Crystal	Space group	Case	Theory	Remark	Result
211 MAX phase Nb₂AlC	-	-	r²SCAN	-	ħΩ_p 4.8 eV; rms Fermi velocity 0.57 ×10⁶ m/s; total density of states at E_F (spin up + spin down) 0.39 per eV per atom; electron-phonon coupling strength 0.35; λ_tr 0.36; phonon energy ħω where cumulative λ_tr(ω) reaches λ_tr/2 25 meV
HgCd₄Te₅	R3m, #160	-	HSE06 + SOC	-	undoped a-axis Seebeck coefficient at 600 K -430 μV K⁻¹; undoped a-axis Seebeck coefficient at 900 K -309 μV K⁻¹
GaSnF₄	C2/m, #12	p-type carriers	HSE06 + SOC	-	S (300 K, doping 1e+18 cm⁻³) 733 μV K⁻¹; S (300 K, doping 1e+19 cm⁻³) 534 μV K⁻¹; S (300 K, doping 1e+20 cm⁻³) 335 μV K⁻¹; S (300 K, doping 1e+21 cm⁻³) 129 μV K⁻¹
epsilon-Zn(OH)₂	-	-	r²SCAN	signs depend on the cell's orientation	clamped-ion electro-optic coefficient r63 -0.11 pm/V; clamped-ion electro-optic coefficient r52 -0.11 pm/V; clamped-ion electro-optic coefficient r41 -0.11 pm/V
LaZnTl	P63/mmc	-	r²SCAN	has imaginary modes; without LO-TO splitting	highest phonon wavenumber at q = 0 (without LO–TO splitting) 160 1/cm
Ta₂Si	I4/mcm, #140	-	r²SCAN	-	percent a-axis strain at 1% volumetric strain 0.33; percentage change in lattice constant c for a volume change of 1% 0.35
Ba₂W₃O₁₀	C2/m, #12	-	r2SCAN+U	-	enthalpy of formation -2.6 eV per atom
C49 ZrSi₂	-	-	r²SCAN	-	energy below which phonons contribute half of the electrical resistivity at 77 K 22 meV
Ga₂Se₂S	Cc, #9	-	r²SCAN	-	static dielectric constant ε_0 10
orthorhombic NdMnO₃	-	-	r2SCAN+U	-	percent a-axis strain at 1% volumetric strain 0.66; per cent change in b-axis length for a unit-cell volume change of 1 per cent 0.09; percentage change in lattice constant c for a volume change of 1% 0.24
K2PbP4O12	I-4	-	r²SCAN	-	Fröhlich polaron coupling constant for holes 7.42; averaged LO-phonon energy E_LO 39 meV
NH₄BPO₄F	P2₁3, #198	negative charge carriers (e⁻)	r2SCAN + SOC	-	S (900 K, doping 1e+18 cm⁻³) -563 μV K⁻¹; S (900 K, doping 1e+19 cm⁻³) -366 μV K⁻¹; S (900 K, doping 1e+20 cm⁻³) -180 μV K⁻¹